Simulation summary

Q: What does r2SCAN+U give for Ba2CuIr3O12 (P-1)?
A: The unsigned quadrupole coupling constant (QCC) of Cu is 62.5 MHz and the highest nuclear quadrupole resonance frequency of copper is 31.5 MHz.

Task: estimate the r2SCAN+U result for O2TeV (C2/m).
Answer: unsigned quadrupole coupling constant (QCC) of O 3.25 MHz, highest nuclear quadrupole resonance frequency of oxygen 0.974 MHz, EFG tensor eigenvalue V_zz for Te 73.8 ×10²¹ V/m² and η_Q(Te) 0.25

Q: What does r2SCAN meta-GGA give for GaPd3Sr2 (P63/mmc)?
A: The unsigned quadrupole coupling constant (QCC) of Pd is 158 MHz, the highest nuclear quadrupole resonance frequency of palladium is 46.7 MHz, the EFG tensor eigenvalue V_zz for Ga is -3.72 ×10²¹ V/m², the η_Q(Ga) is 0.00, the unsigned quadrupole coupling constant (QCC) of Ga is 15.4 MHz and the highest nuclear quadrupole resonance frequency of gallium is 7.69 MHz.

Task: estimate the r2SCAN meta-GGA result for AlNO2Zn2 (Cmc21).
Answer: unsigned quadrupole coupling constant (QCC) of Al 7.27 MHz, highest nuclear quadrupole resonance frequency of aluminum 2.01 MHz, EFG tensor eigenvalue V_zz for O -0.68 ×10²¹ V/m², η_Q(O) 0.53, unsigned quadrupole coupling constant (QCC) of O 0.421 MHz and highest nuclear quadrupole resonance frequency of oxygen 0.121 MHz

Q: What does r2SCAN meta-GGA give for As2CuZr (I4/mmm)?
A: The unsigned quadrupole coupling constant (QCC) of Cu is 2.24 MHz and the highest nuclear quadrupole resonance frequency of copper is 1.12 MHz.

Task: estimate the r2SCAN meta-GGA result for Al2CoMn (I4/mmm).
Answer: unsigned quadrupole coupling constant (QCC) of Co 71.1 MHz, highest nuclear quadrupole resonance frequency of cobalt 15.2 MHz, EFG tensor eigenvalue V_zz for Al -0.22 ×10²¹ V/m², η_Q(Al) 0.00, unsigned quadrupole coupling constant (QCC) of Al 0.783 MHz and highest nuclear quadrupole resonance frequency of aluminum 0.235 MHz

Task: estimate the r2SCAN meta-GGA result for AsFSrZn (P4/nmm).
Answer: unsigned quadrupole coupling constant (QCC) of Zn 2.51 MHz, highest nuclear quadrupole resonance frequency of zinc 0.754 MHz, EFG tensor eigenvalue V_zz for As -0.52 ×10²¹ V/m², η_Q(As) 0.00, unsigned quadrupole coupling constant (QCC) of As 3.88 MHz and highest nuclear quadrupole resonance frequency of arsenic 1.94 MHz

Q: What does r2SCAN+U give for CoCsHO10P3 (C2)?
A: The unsigned quadrupole coupling constant (QCC) of Co is 200 MHz, the highest nuclear quadrupole resonance frequency of cobalt is 41.2 MHz, the EFG tensor eigenvalue V_zz for H is 0.53 ×10²¹ V/m², the η_Q(H) is 0.16, the unsigned quadrupole coupling constant (QCC) of H is 0.037 MHz and the highest nuclear quadrupole resonance frequency of hydrogen is 0.029 MHz.